Computed values

Within r2SCAN0, US2O9 in P-1 is found to have a calculated largest gap near E<sub>F</sub> of 5.797 eV and a calculated E<sub>LUMO</sub> − E<sub>HOMO</sub> of 5.797 eV.
Within HSE06 hybrid DFT, an As atom occupying a S lattice site in ordered MgS<sub>0.25</sub>Te<sub>0.75</sub> in Pmn2<sub>1</sub> (on 1 of 4 sublattice sites) is found to have a calculated largest gap near E<sub>F</sub> of 2.030 eV, a calculated E<sub>LUMO</sub> − E<sub>HOMO</sub> of 1.028 eV, a total magnetization of the cell of 1 Bohr magnetons and a largest local spin magnetic moment μ<sub>spin</sub> of 0.319 Bohr magnetons.